Computed values

HSE06 hybrid DFT gives CuTiZr [P4/mmm] a V/N of 17.4 Å³/atom.
r2SCAN meta-GGA predicts that Mo4W3Ta [Pmmm] (+1.5% biaxial strain parallel to (100), zero out-of-plane strain) (remark: without LO-TO splitting) has a highest phonon wavenumber at q = 0 (without LO–TO splitting) of 250 1/cm.
DFT (PBEsol) predicts that SnPt2Zr2Si [R3m] has an elastic stiffness coefficient c13 of 105.3 GPa, an elastic stiffness coefficient c33 of 262.9 GPa, an elastic stiffness coefficient c44 of 62.99 GPa, a Poisson's ratio (Hill) of 0.311, a vL (polycrystal) of 4.980 km s⁻¹ and a speed of sound (shear waves, polycrystal) of 2.607 km s⁻¹.
r2SCAN meta-GGA gives InSr2O3H [I4mm] a formation enthalpy of -2.07 eV atom⁻¹.
HSE06 hybrid DFT predicts that CuAgLi [Imm2] (remark: without LO-TO splitting) has a highest phonon wavenumber at q = 0 (without LO–TO splitting) of 347 1/cm.
evGW0@r2SCAN gives ScInGe2O7 [C2] a calculated band gap of 5.44 eV.
PET-OMat-S+D3(BJ) (machine-learned potential) gives Al3PAs2 [I-4m2] a formation enthalpy of -0.46 eV atom⁻¹.
HSE06 hybrid DFT predicts that TaLaCa2O6 [R-3] has a calculated smallest valence-to-conduction band gap at the same k-point of 5.252 eV.
TM gives Cs2NaLiSe2 [P-4m2] a V/N of 30.5 Å³/atom.
HSE06 hybrid DFT predicts that Cu2PtMg3 [P4/mmm] has a calculated band gap of 0.00 eV.
DFT (PBEsol) gives Pd2Mo [I4/mmm] a near-Fermi-level density of states (DOS, window half-width ≈ 0.2 eV) of 0.872 states/eV per atom, a Fermi velocity averaged over the Fermi surface of 1.977 10⁵ m/s, an isotropically averaged Drude plasma energy of 2.709 eV, an ab-plane unscreened plasma frequency of 2.501 eV, an ωp ∥ c of 3.083 eV and a ρ × λ (directional average) of 19.39 10⁻¹⁶ Ω m².
MEAM (force field) gives Pd4Ni [I4/mmm] (-1% uniaxial strain along [110]) a V/N of 14.1 Å³/atom.
DFT (PBEsol) gives InGa4N5 [I-4] a conduction-band effective mass of 0.12 mₑ.
DFT (PBEsol) gives Co2N [Pnnm] (remark: without LO-TO splitting) a highest phonon wavenumber at q = 0 (without LO–TO splitting) of 632 1/cm.
r2SCAN meta-GGA gives Al9Y2La [R-3m] a phonon-limited basal-plane resistivity at 300 K of 30.46 μΩ·cm, a phonon contribution to the c-axis resistivity at 300 K of 40.66 μΩ·cm, an electron-phonon coupling strength λ of 0.355 and an electronic mean free path ℓ at 300 K of 6.810 nm.
PET-MAD-S 1.6 (machine-learned potential) predicts that Mo2GeSi3 [Amm2] has a V/N of 13.7 Å³/atom.
r2SCAN meta-GGA gives In2Al3N4As [R3m] a formation enthalpy of -0.74 eV atom⁻¹.
DFT (PBEsol) gives GaGe5 [P-6m2] (remark: without LO-TO splitting) a highest phonon wavenumber at q = 0 (without LO–TO splitting) of 141 1/cm.
DFT (PBEsol) predicts that Sr3SeTe2 [Immm] has a static k value of 12.1.
HSE06 hybrid DFT predicts that Zn4S3Te [R3m] (under uniaxial strain of -3% in the [0001] direction) (remark: without LO-TO splitting) has a highest phonon wavenumber at q = 0 (without LO–TO splitting) of 345 1/cm.
r2SCAN meta-GGA gives MnGa [P213] (at 15 GPa) a unit-cell parameter a of 4.688 angstrom, a density of 8.037 g/cm3, an average nearest-neighbour interatomic distance of 2.489 angstrom, a min. Mn–1NN distance of 2.489 angstrom, a longest Mn–X distance (X = first-shell neighbor) of 2.891 angstrom and a dilatation ΔV/V of -11.11 %.
DFT (PBEsol) predicts that Ga2NiRhBa [I-4m2] has a V/N of 19.7 Å³/atom.
HISS predicts that Heusler SnCo2Hf [Fm-3m] has a lowest q = 0 optical phonon frequency ν_opt (minus sign if imaginary) of 164.3 1/cm.
HSE06 hybrid DFT gives Cd2Sn2As3Sb [C2] a calculated band gap of 0.18 eV.